{"compound": "cubic diamond (C)", "system": "substitutional Pd dopant (Pd_C), charge +1, spin 1/2, about C3v symmetry, nucleus: Pd with 12 C at 1.85 to 2.56 Å, part of the defect, 1.86 Å from the atom with the most spin", "method": "r2SCAN on HSE06 geometries", "remark": "transition-metal guests' couplings missed their lab check; the orbital term is left out, and may be large", "axial ¹⁰⁵Pd hyperfine coupling b (A∥ = a + 2b) [MHz]": -47.2}